Computed values

With r²SCAN, we obtain for Au3NiLa3 (Imm2, #44) a mean La Bader volume of 23.4 Å3, a mean Ni Bader volume of 17.9 Å3 and a mean Au Bader volume of 29.9 Å3.
With r²SCAN, we obtain for Ir2Rh (P-3m1, #164) a mean Rh Bader volume of 13.3 Å3 and a mean Ir Bader volume of 14.4 Å3.
Calculations on Ag3MnI6O18 (P-1, #2) with r²SCAN yield a mean Ag Bader volume of 19.5 Å3, a mean Mn Bader volume of 8.1 Å3, a mean I Bader volume of 15.6 Å3 and a mean O Bader volume of 14.2 Å3.
Calculations on PuLaO2Br2 (P4mm, #99) with r²SCAN+rVV10 yield a mean La Bader volume of 19.0 Å3, a mean Pu Bader volume of 19.2 Å3, a mean O Bader volume of 12.4 Å3 and a mean Br Bader volume of 30.6 Å3.